Computed values

formula  space group  theory  net magnetization [μB per atom]
SrMgBiH  P-3m1  r2SCAN meta-GGA  0.00
CsSb3Te2  C2  r2SCAN+rVV10  0.00
AuPbSb  P63mc  r2SCAN+rVV10  0.00
SrAc2S2F4  I4/mmm  r2SCAN+rVV10  0.00